Calculated properties

We ran r2SCAN on YbAgSn (space group P-6m2) and found that its interband imaginary permittivity ε″ at 3 eV is 9.6 and its interband imaginary permittivity ε″ at 5 eV is 7.5.
When tetragonal Al4GaRhSc (space group P4/mmm, tetragonal) is calculated with r2SCAN, the elastic constant C11 is 223 GPa, the elastic constant C12 is 37.5 GPa, the elastic constant C13 is 63.4 GPa, the elastic constant C33 is 205 GPa, the elastic constant C44 is 73.0 GPa and the elastic constant C66 is 49.1 GPa.